MgZnMo2As4 (P-3m1) was studied in DFT (LDA), where its average DOS within approximately ±0.2 eV of the Fermi level equals 0.358 states/eV per atom.
Within DFT-PBEsol, Ti3Ni2Cu2Al (Pmm2) is found to have an average DOS within approximately ±0.2 eV of the Fermi level of 0.960 states/eV per atom.
Within TM, AuCuAs2O2Se2 (P-4m2) is found to have an average DOS within approximately ±0.2 eV of the Fermi level of 0.133 states/eV per atom.
Within r2SCAN+rVV10, TiZrVTe6 (Cm) is found to have an average DOS within approximately ±0.2 eV of the Fermi level of 0.366 states/eV per atom, a spin polarization near the Fermi level of 43.06 % and a largest atomic spin magnetic moment of 1.895 Bohr magnetons.
Within HSE06+D3(BJ), Hf3S4SeTe (P3m1) ((0001) biaxial strain, ε = +1.6%) is found to have an average DOS within approximately ±0.2 eV of the Fermi level of 0.127 states/eV per atom.
FeCo2Ge4 (C2/m) (+0.8% biaxial strain in the (001) plane) was studied in BEEF-vdW, where its average DOS within approximately ±0.2 eV of the Fermi level equals 0.511 states/eV per atom, its spin polarization near the Fermi level equals -22.03 % and its largest atomic spin magnetic moment equals 0.409 Bohr magnetons.
Within MVS, PtAgF6 (R-3) (at p = 12 GPa) is found to have an average DOS within approximately ±0.2 eV of the Fermi level of 0.972 states/eV per atom.
Within DFT-PBEsol, Cr2RhPt (Cmmm) (remark: not the ground state; doubtful) is found to have an average DOS within approximately ±0.2 eV of the Fermi level of 1.203 states/eV per atom, a mean Fermi velocity ⟨v_F⟩ of 2.918 10⁵ m/s, a shear modulus (VRH average) of 174.5 GPa, a Young's modulus E in the Hill approximation of 436.5 GPa, a ν_H of 0.251 and a polycrystalline longitudinal sound velocity of 6.347 km/s.
HfZrNb2N4 (P3m1) was studied in rev-vdW-DF2, where its average DOS within approximately ±0.2 eV of the Fermi level equals 0.346 states/eV per atom.
Within DFT-PBEsol, Nb5Pb (Cmmm) (+1% biaxial strain in the (010) plane) is found to have an average DOS within approximately ±0.2 eV of the Fermi level of 0.847 states/eV per atom, an E(ε) − E(0) of 2.769 meV/atom and an average of the two in-plane principal stresses (tension taken as positive) of 2.281 GPa.
TmMn2Sn2 (I4/mmm) was studied in LDA+U, where its average DOS within approximately ±0.2 eV of the Fermi level equals 1.201 states/eV per atom, its spin polarization near the Fermi level equals -57.14 % and its largest atomic spin magnetic moment equals 2.326 Bohr magnetons.
Within vdW-DF2, Ga3Al2N4P (R3m) (at p = 6 GPa) is found to have an average DOS within approximately ±0.2 eV of the Fermi level of 0.068 states/eV per atom.
Within DFT-r2SCAN, Fe5Pt3 (I-4m2) is found to have an average DOS within approximately ±0.2 eV of the Fermi level of 0.615 states/eV per atom, a spin polarization near the Fermi level of -59.40 % and a largest atomic spin magnetic moment of 3.255 Bohr magnetons.
D019 Fe3Ga (P63/mmc) was studied in DFT-PBEsol, where its average DOS within approximately ±0.2 eV of the Fermi level equals 0.756 states/eV per atom, its spin polarization near the Fermi level equals 6.47 %, its largest atomic spin magnetic moment equals 2.154 Bohr magnetons, its E_MAE (easy axis > 0) equals -0.157 meV/atom, its K_MCA (> 0 for an easy axis) equals -2.169 MJ/m³ and its orbital part of the moment on the most strongly magnetic element equals 0.051 Bohr magnetons. Experiment gives Fe3Ga (Fm-3m) an ordered moment of 1.5 μB (for Fe, 298 K, site A).
VTa3C3Si (R3m) (on the lattice of ZrTa3C3Si) was studied in SG4, where its average DOS within approximately ±0.2 eV of the Fermi level equals 0.589 states/eV per atom.
Within DFT-PBEsol, Ti3CrB4 (R-3m) is found to have an average DOS within approximately ±0.2 eV of the Fermi level of 0.404 states/eV per atom.
Mg2Sc2Au (I4/mmm) was studied in M11-L, where its average DOS within approximately ±0.2 eV of the Fermi level equals 0.781 states/eV per atom.
TiNiCu2 (P2_1/m) ((001)-plane biaxial strain: +1%, cell clamped out of plane) was studied in DFT-HSE06, where its average DOS within approximately ±0.2 eV of the Fermi level equals 0.306 states/eV per atom, its E(ε) − E(0) equals 2.624 meV/atom and its average of the two in-plane principal stresses (tension taken as positive) equals 3.292 GPa.
Within DFT-HSE06, Pb3SiO (Pm-3m) is found to have an average DOS within approximately ±0.2 eV of the Fermi level of 0.148 states/eV per atom.
Within DFT-r2SCAN, HgBe2SeTe2 (C222) is found to have an average DOS within approximately ±0.2 eV of the Fermi level of 0.018 states/eV per atom.
Within DFT (LDA), WMoIrCu (Pmm2) is found to have an average DOS within approximately ±0.2 eV of the Fermi level of 0.685 states/eV per atom and a mean Fermi velocity ⟨v_F⟩ of 4.060 10⁵ m/s.
Within MS0, WTi2Mo2C5 (R3m) ((0001)-plane biaxial strain: -3.6%, cell clamped out of plane) is found to have an average DOS within approximately ±0.2 eV of the Fermi level of 0.390 states/eV per atom.
ScRu2BP (Cmcm) was studied in HISS, where its average DOS within approximately ±0.2 eV of the Fermi level equals 0.308 states/eV per atom.
Within DFT-r2SCAN, RuCo3Ni3 (R3m) ((0001) biaxial strain, ε = +1.5%) (remark: doubtful: the average over energy may be far from the value at the Fermi level itself, and can even change the other way) is found to have an average DOS within approximately ±0.2 eV of the Fermi level of 1.129 states/eV per atom.